Simulation summary

| Formula | Functional | Remark | Result |
|---|---|---|---|
| adsorbed SiH$_{2}$CH$_{3}$ on Ru(0001) | rev-vdW-DF2 | a bond is so stretched that an adsorbate may be little more than its pieces | net Bader charge on the adsorbate 0.33 e; work function change on adsorption (one adsorbate per 1.02 nm²) -0.59 eV; highest harmonic wavenumber of the adsorbate 3034 cm-1 |
| adsorbed Mo(CH$_{3}$)Cl$_{3}$ on Mo(110) | rev-vdW-DF2 | a bond is so stretched that an adsorbate may be little more than its pieces | net Bader charge on the adsorbate -1.41 e; work function change on adsorption (one adsorbate per 1.12 nm²) -0.33 eV; highest harmonic wavenumber of the adsorbate 2987 cm-1 |